Computed values

crystal	symmetry	theory	remark	energy relative to the Pm-3m phase [meV atom⁻¹]
Hg3Zn	No. 225	DFT-r2SCAN	doubtful: it includes the strain energy of another functional's geometry	-3.04
HfO3Pb	No. 87	DFT-PBEsol	doubtful	49.78
YAH (AlO3Y)	-	DFT-PBE	doubtful: it includes the strain energy of another functional's geometry	-78.49
Br3CdRb	No. 186	WC	doubtful: it includes the strain energy of another functional's geometry	-27.17